compound	space group	system	theory	density of states within about 0.2 eV of the Fermi level [states/eV per atom]
Ga₂BaGe₂	P3̄m1	(101̄1) face, 10.0-Å-thick slab	EV93	0.107
uranium dodecaboride (UB₁₂)	Fm3̄m	(001) face, 11.1-Å-thick slab	r2SCAN+rVV10	0.339